Calculated properties

1. cubic perovskite MoBaO$_{3}$ (space group Pm-3m), (001)-plane biaxial strain: +3.6%: PBEsol+U lowest zone-center optical phonon frequency (negative if imaginary) 116.0 cm⁻¹
2. RbKZn2As2 (space group P-3m1): PBEsol lowest zone-center optical phonon frequency (negative if imaginary) 46.14 cm⁻¹
3. orthorhombic Pd$_{5}$NiGeSi$_{2}$ (space group Amm2): MACE-MPA-0 (machine-learned potential) lowest zone-center optical phonon frequency (negative if imaginary) 56.31 cm⁻¹
4. monoclinic C$_{4}$O$_{6}$ (space group P2$_{1}$/c): HSE06+D3(BJ) lowest zone-center optical phonon frequency (negative if imaginary) -157.2 cm⁻¹